DFT results

Calculations on AuFe2Sc3 (P4/mmm, #123) with DFT-HSE06 yield a calculated band-gap energy of 0.0 eV.

With TM, we obtain for Au6In5 (C2/m) (-4.5% uniaxial strain along [100]) (remark: doubtful: it relaxed to a cell whose proportions differ from the given one's by over 8%) a cell volume per atom of 20 Å³ per atom.

With AM05, we obtain for Al3Fe4Ge (P4/mmm, #123) a net spin moment of 0.2 μB per atom.

With DFT-r2SCAN, we obtain for CoMn5 (P-62m, #189) (+3% shear strain between [0001] and [11-20]) an average nearest-neighbor distance ⟨dNN⟩ of 2.388 Å, a shortest Co–neighbor distance in the first coordination shell of 2.389 Å and a longest Co–X distance (X = first-shell neighbor) of 2.462 Å.

Calculations on Au2GaPb2 (Cmc21) with DFT-PBEsol yield an incompressibility of 48 GPa.

Calculations on Ni2PtCo (P4/mmm, #123) with v2-sregTM (remark: doubtful) yield a ⟨vF⟩ of 3.008 10⁵ m/s.

Calculations on TlFe6Ge (P4/mmm, #123) with DFT (LDA) yield a calculated band-gap energy of 0.0 eV.

Calculations on GeH3Cl (Cmc21) (at 4 GPa) with DFT (LDA) yield a direction-averaged hole mass mh (harmonic mean) of 0.787 m0.

With DFT-PBEsol, we obtain for ordered Mg0.25Cd0.25Zn0.5S (R3m, #160) (+0.75% biaxial strain in the (0001) plane) a calculated band-gap energy of 1.6 eV.

With r2SCAN-L, we obtain for MnGe (Pm-3m) a cell volume per atom of 13 Å³ per atom.

With DFT-r2SCAN, we obtain for ordered HgSe0.75Te0.25 (R3m, #160) (+1% biaxial strain in the (0001) plane) an out-of-plane strain ε⊥ for the (0001) orientation of -0.854 %.

Calculations on InTi4N2S (P-6m2, #187) (+1.2% biaxial strain in the (11-20) plane) with DFT-PBEsol yield a cell volume per atom of 13 Å³ per atom.

With r2SCAN+rVV10, we obtain for Cu2NCl (P-6m2) an electronic DOS in a window of about ±0.4 eV centered on the Fermi energy of 0.855 states/eV per atom, a spin polarization near EF of -6.74 % and a largest on-site spin moment of 0.142 Bohr magnetons.

Calculations on Ru3PtNi2 (Pmma) (on the lattice of Fe3PtNi2) with DFT-PBEsol yield an electronic DOS in a window of about ±0.4 eV centered on the Fermi energy of 1.285 states/eV per atom.

Calculations on GaSnAgF6 (P3, #143) (-1.5% biaxial strain in the (0001) plane) with DFT-HSE06 yield a calculated min. direct gap of 5.335 eV.

Calculations on lead metastannate (R-3, #148) (+1.5% uniaxial strain along [1-100]) with DFT-r2SCAN yield an elastic strain energy of 1.461 meV/atom and a tension-positive uniaxial stress of 1.771 GPa.

With MACE-MPA-0 (machine-learned potential), we obtain for HgMn6Te7 (I-4m2) a cell volume per atom of 34 Å³ per atom.

Calculations on Ga3Cr7 (C2/m, #12) (+4.5% uniaxial strain along [010]) with DFT-PBEsol (remark: doubtful) yield an electronic DOS in a window of about ±0.2 eV centered on the Fermi energy of 0.456 states/eV per atom, a spin polarization near EF of -23.84 %, a largest on-site spin moment of 2.003 Bohr magnetons, an elastic strain energy of 14.27 meV/atom and a tension-positive uniaxial stress of 8.353 GPa.

With DFT-PBEsol, we obtain for HfTiAu2 (C2/m) (+3.6% uniaxial strain along [100]) an electronic DOS in a window of about ±0.2 eV centered on the Fermi energy of 0.773 states/eV per atom, a spin polarization near EF of 23.99 %, a largest on-site spin moment of 0.930 Bohr magnetons, an elastic strain energy of 4.032 meV/atom and a tension-positive uniaxial stress of 1.822 GPa.

Calculations on HfCu2Rb2Te4 (C2/m, #12) with PET-OMat-S (machine-learned potential) (remark: without LO-TO splitting) yield a highest phonon wavenumber at q = 0 (without LO–TO splitting) of 159 1/cm.

Calculations on WTa3Se8 (P-6m2) with mBEEF (remark: doubtful: it includes the strain energy of another functional's geometry) yield a formation enthalpy of -0.7 eV per atom.

Calculations on Ti6IrBi (Pm-3) (at 3 GPa) with HISS yield an electronic DOS in a window of about ±0.2 eV centered on the Fermi energy of 0.270 states/eV per atom.

Calculations on In7NP6 (R3m, #160) with optB88-vdW (remark: doubtful: it includes the strain energy of another functional's geometry) yield a formation enthalpy of -0.1 eV per atom.

With CHGNet 0.3.0 (machine-learned potential), we obtain for cobalt digermanide (Cmce, #64) (+2% uniaxial strain along [100], other dimensions held) an elastic strain energy of 2.550 meV/atom and a tension-positive uniaxial stress of 2.078 GPa.

Calculations on Cu2Co2Ti3 (I4/mmm, #139) (at 12 GPa) with AM05 yield a net spin moment of 0.0 μB per atom.

Calculations on Bi2InZn2 (I4/mmm, #139) with DFT (LDA) (remark: without LO-TO splitting) yield a highest phonon wavenumber at q = 0 (without LO–TO splitting) of 154 1/cm.

With r2SCAN+D3(BJ), we obtain for C6H6N2OS2 (P21, #4) (at 1 GPa) a softest optical mode frequency at q = 0 (negative if unstable) of 59.08 1/cm.

Calculations on CaLaPS (R-3m, #166) with PET-MAD-S 1.6 (machine-learned potential) yield an incompressibility of 51 GPa.

Calculations on In2Al2NPAs2 (Pmm2, #25) with DFT-PBEsol yield a cell volume per atom of 21 Å³ per atom.

Calculations on GaCrB2O6 (R-3, #148) (spins parallel) with DFT (LDA) yield a net spin moment of 0.3 μB per atom.

Calculations on ordered Zr5Mo0.5W0.5 (P-1, #2) with DFT-r2SCAN yield a formation enthalpy of 0.0 eV per atom.

Calculations on ordered Ba1.5Ca0.5Ti2O5 (I4/mmm, #139) with HISS yield a cell volume per atom of 14 Å³ per atom.